Simulation summary

At the PBE level, Ge2BiSb3S8 (C222) shows a theoretical density of 4.857 g cm⁻³, an avg. NN distance r_NN of 2.736 angstrom, a unit cell dimension a of 7.819 angstrom, a unit-cell parameter b of 10.92 angstrom, a lattice constant c of 7.819 angstrom and a mean radius of the first coordination shell around the sulfur site of 2.757 angstrom. According to PBE+D3(BJ), LiGaSSe (P-6m2) has a theoretical density of 3.529 g cm⁻³, an avg. NN distance r_NN of 2.372 angstrom and a unit cell dimension a of 3.533 angstrom. According to rVV10, CoCl2 (P-3m1) has a theoretical density of 3.474 g cm⁻³, an avg. NN distance r_NN of 2.455 angstrom, a unit cell dimension a of 3.564 angstrom, a lattice constant c of 5.643 angstrom and an average nearest-neighbor distance at the 3-coordinate Cl site of 2.455 angstrom. Experiment gives CoCl2 (R-3m) a density of 3.4 g/cm³ (298 K). At the PBE level, NbN (Fm-3m) shows a theoretical density of 8.283 g cm⁻³, an avg. NN distance r_NN of 2.205 angstrom, a unit cell dimension a of 4.409 angstrom and an average nearest-neighbor distance at the 6-coordinate Nb site of 2.205 angstrom. Experiment gives it a density of 8.4 g/cm³ (NaCl type) and a = 4.394 Å (NaCl type, 298 K). At the PBEsol level, Rb2Li2AsBr (R3m) shows a theoretical density of 2.569 g cm⁻³, an avg. NN distance r_NN of 2.958 angstrom, a unit cell dimension a of 5.273 angstrom, a lattice constant c of 27.35 angstrom and a mean radius of the first coordination shell around the rubidium site of 3.324 angstrom. According to PBEsol, YNi2Ge2 (I4/mmm) has a theoretical density of 7.475 g cm⁻³, an avg. NN distance r_NN of 2.481 angstrom, a unit cell dimension a of 4.016 angstrom, a lattice constant c of 9.686 angstrom and an average nearest-neighbor distance at the 5-coordinate Ge site of 2.360 angstrom. In experiments on it, a = 4.042, c = 9.776 Å (ThCr2Si2 type). According to r2SCAN, Nb2CrCo3 (P6_3/mmc) has a theoretical density of 9.061 g cm⁻³, an avg. NN distance r_NN of 2.486 angstrom, a unit cell dimension a of 4.814 angstrom, a lattice constant c of 7.572 angstrom and an average nearest-neighbor distance at the 6-coordinate Cr site of 2.366 angstrom. At the PBE level, KFeHf2O6 (Amm2) shows a theoretical density of 6.486 g cm⁻³, an avg. NN distance r_NN of 2.077 angstrom, a unit cell dimension a of 8.166 angstrom, a unit-cell parameter b of 5.696 angstrom, a lattice constant c of 6.032 angstrom and an average nearest-neighbor distance at the 11-coordinate Fe site of 2.698 angstrom. At the PBEsol level, MgNbMo2 (P2/m) shows a theoretical density of 7.822 g cm⁻³, an avg. NN distance r_NN of 2.689 angstrom, a unit cell dimension a of 2.689 angstrom, a unit-cell parameter b of 4.558 angstrom, a lattice constant c of 5.431 angstrom and a β (conventional cell) of 99.65 °. According to PBEsol, Ba3HfSnO7 (I4mm) has a theoretical density of 7.313 g cm⁻³, an avg. NN distance r_NN of 2.236 angstrom, a unit cell dimension a of 4.157 angstrom, a lattice constant c of 21.58 angstrom and a mean radius of the first coordination shell around the barium site of 2.890 angstrom. According to PBEsol, bcc In has a theoretical density of 7.414 g cm⁻³, an avg. NN distance r_NN of 3.221 angstrom, a unit cell dimension a of 3.719 angstrom and an average nearest-neighbor distance at the 8-coordinate In site of 3.221 angstrom. Experiment gives In (distorted ccp, I4/mmm) a density of 7.31 g/cm³. According to PBEsol, Y2ScAlO6 (P-6m2) has a theoretical density of 4.586 g cm⁻³, an avg. NN distance r_NN of 2.009 angstrom, a unit cell dimension a of 3.510 angstrom, a lattice constant c of 11.73 angstrom and an average nearest-neighbor distance at the 6-coordinate Y site of 2.263 angstrom. At the PBEsol level, AuAg2Sn (P-6m2) shows a theoretical density of 11.75 g cm⁻³, an avg. NN distance r_NN of 2.886 angstrom, a unit cell dimension a of 3.040 angstrom, a lattice constant c of 9.383 angstrom and an average nearest-neighbor distance at the 12-coordinate Sn site of 3.030 angstrom. According to PBEsol, AuAg9InGe (Pm) has a theoretical density of 10.98 g cm⁻³, an avg. NN distance r_NN of 2.859 angstrom, a unit cell dimension a of 5.809 angstrom, a unit-cell parameter b of 4.074 angstrom, a lattice constant c of 9.127 angstrom and a β (conventional cell) of 108.4 °. According to PBEsol, W2ZnAl (P4/mmm) has a theoretical density of 12.83 g cm⁻³, an avg. NN distance r_NN of 2.668 angstrom, a unit cell dimension a of 2.668 angstrom, a lattice constant c of 8.366 angstrom and an average nearest-neighbor distance at the 12-coordinate W site of 2.767 angstrom. At the PBE level, GaBi (R-3m) shows a theoretical density of 8.601 g cm⁻³, an avg. NN distance r_NN of 3.273 angstrom, a unit cell dimension a of 3.463 angstrom, a lattice constant c of 15.54 angstrom and a closest interatomic contact involving bismuth of 3.273 angstrom.